{"formula": "wurtzite zinc monoxide", "sg": "P6_3mc", "case": "Pd(Zn) center, charge +1, spin 3/2, about C3v symmetry, nucleus: Zn with 4 O at 1.95 to 2.02 Å, 3.24 Å from the atom with the most spin, mean of 3 alike", "xc": "PBEsol on HSE06 geometries", "remark": "the isotropic part lacks core polarization", "isotropic hyperfine coupling constant of ⁶⁷Zn [MHz]": -1.63, "b(⁶⁷Zn) (hyperfine convention A∥ = a + 2b) [MHz]": 0.32}
{"formula": "reaction Si2H6* → SiH3SiH2* + H* on Si-terminated NiSi2(111) precovered with 5.2 CH2CHCH2 per nm²", "case": "periodic surface cell of 1.15 square nanometres", "xc": "harmonic transition-state theory on r2SCAN+rVV10//rev-vdW-DF2", "remark": "the same calculation in rev-vdW-DF2 missed its lab check on clean surfaces' barriers; the surface itself rearranges; the layer rearranges into a lower form than its reference; the layer has a lower arrangement that the search missed; counts from the reactant's rearranged layer; the search may have missed a lower arrangement of the layer", "log₁₀ of the forward rate constant kf (s⁻¹) at 200 °C": -2.9, "log₁₀ of the forward rate constant kf (s⁻¹) at 300 °C": -0.2, "log₁₀ of the forward rate constant kf (s⁻¹) at 400 °C": 1.8}
{"formula": "OH⁻ attack on a GeH(SiH3)F-SiH3 cluster representing SiGe with Ge–Si bond rupture in aqueous medium", "case": "3 extra explicit H2O, [etchant] = 1 M, associative pathway", "xc": "r2SCAN-D4/SMD//B3LYP-D4", "remark": "this method missed its lab check; ωB97M-V's barriers for Ge and SiGe are far above those from measured etch rates", "free energy of activation ΔG_act (25 °C, max. rise from reactants or any prior minimum) [kJ mol⁻¹]": 110.2, "log₁₀(k_TST/s⁻¹) per bond (25 °C, [etchant] = 1 M)": -6.5}
{"formula": "extra Y atom in amorphous sp²-bonded BN", "case": "charge q = +3, EF − E_VBM = Eg/2, mean of the per-cell minimum-energy sites", "xc": "PBEsol on r2SCAN geometries", "remark": "not checked against measurements; the glass is a bond-switching model; the glass settled further in some cells", "solution energy referenced to bulk Y [eV]": -0.78, "E_sol (ref. free Y atom) [eV]": -5.39}
{"formula": "amorphous SiO2 on amorphous InGaZnO4 (model 2)", "case": "Si atom (bonded to 1 H at 1.48 Å and 3 O at 1.62 to 1.64 Å; bonded to the added H; 0.8 Å into the amorphous SiO2 from the interface) at an O vacancy with added H (charge +1; 0.1 Å into the amorphous SiO2 from the interface) in a stack", "xc": "r2SCAN ΔSCF on HSE06 geometries", "remark": "atoms' shifts narrowly missed their lab check; one small model of the interface; includes a wider rearrangement of the stack; the frozen core made Si's shifts 12% too large in test molecules", "change in the same atom's Si 2p binding energy on introducing the defect [eV]": -0.10}
{"formula": "gas-phase protolysis Sc(Me-amd)3 + CH3OH → Sc(Me-amd)2(CH3O) + HMe-amd", "case": "HMe-amd: N,N'-dimethylacetamidine, Me-amd: N,N'-dimethylacetamidinate", "xc": "transition-state theory with Eckart tunneling on ωB97M-V//ωB97X-D3(BJ)", "remark": "this method missed its lab check on rates; overstated, as the saddle lies below the reactants", "log₁₀ reaction probability per collision (100 °C, high-pressure limit)": -0.5, "log₁₀ reaction probability per collision (200 °C, high-pressure limit)": -1.7, "log₁₀ reaction probability per collision (300 °C, high-pressure limit)": -2.5, "log₁₀ reaction probability per collision (400 °C, high-pressure limit)": -3.1}
{"formula": "bilayer of a-Al2O3 on top of a-In3GaZn2O8", "case": "O atom (bonded to 1 Zn at 1.96 Å, 2 In at 2.10 to 2.16 Å and 1 Ga at 2.14 Å; 5.0 Å from the defect's centre; 6.8 Å into the amorphous In3GaZn2O8 from the interface) at an O vacancy (charge +2; 6.8 Å into the amorphous In3GaZn2O8 from the interface) in a stack", "xc": "HSE06 ΔSCF", "remark": "atoms' shifts narrowly missed their lab check; one small model of the interface; includes a wider rearrangement of the stack; an unsure alignment", "change in the same atom's O 1s binding energy on introducing the defect [eV]": 1.20}
{"formula": "bare CoSi2(111), ending in a Si-Co-Si trilayer", "case": "ordered monolayer of the thiol C6H6S (R-SH → RS* + ½ H2, R = phenyl), 4.1 molecules per nm², 2 per cell", "xc": "r2SCAN+rVV10 on rev-vdW-DF2 geometries", "remark": "this kind of calculation missed its lab check; such changes were mostly too negative", "overlayer-induced change in work function ΔW [eV]": -1.91}
{"formula": "InGaZnO4 quenched into the amorphous state at 270 K ps⁻¹", "case": "O atom (bonded to 1 Ga and 2 Zn; 3.64 Å from the defect) at interstitial H (charge -1; as a hydroxyl; nearest metals Zn at 2.3 Å, Zn at 2.4 Å, In at 3.0 Å, Ga at 3.0 Å and In at 3.0 Å)", "xc": "r²SCAN", "remark": "not checked against measurements; a learned potential made the glass; metals trap two of the electrons, and in HSE06 such forms are almost never as stable as charge +1; without the cell's charged background, about 0.2 eV higher per unit of positive charge; with the core hole its sign may differ", "O 1s binding energy shift without final-state effects, relative to the O average in the defect-free film [eV]": -0.28, "initial-state O 1s core-level binding energy shift relative to the same atom in the defect-free structure [eV]": -0.45}
{"formula": "wurtzite aluminium nitride", "sg": "P6_3mc", "case": "Os(Al) center, total magnetic moment 3 μB for q = -2 and 2 μB for q = -3", "xc": "DD-r2SCAN + one-dimensional multiphonon theory with HSE06 coupling", "remark": "depends on where the coupling is taken; such values missed their lab check badly, and real capture can be far faster", "direct multiphonon electron capture cross-section at 300 K, charge state -2 [cm²]": 2.8e-19}
{"formula": "clean 2×1-reconstructed Si(001) surface", "case": "band of the skeletal bend at C bonded to four Si (mixed with the motion of the slab's own bonds; symmetric Si-C stretch of C bonded to four Si; one mode per cell) at the reacting site after the step Si2H6(g) → Si2H5* + H* (at the two atoms of one dimer (bare Si and bare C)), slab model with a cell area of 2.4 nm²", "xc": "r2SCAN+rVV10", "remark": "the product may have lower forms", "harm. freq. [cm-1]": 595}
{"formula": "SiH(OH)2-GeH3 + HF2⁻ + NH4⁺ reaction (aqueous, Si-Ge cleavage, SiGe cluster model)", "case": "associative reaction path, 1 M etchant as a preformed complex, 3 added explicit waters", "xc": "PBE0-D3(BJ)/SMD//B3LYP-D4", "remark": "this method missed its lab check; in ωB97M-V/SMD it lies below a neighboring minimum, so is no barrier from that side", "relative Gibbs energy of the third transition state (hydrogen transfer, 25 °C, separated reactants = 0) [kJ mol⁻¹]": 16.9}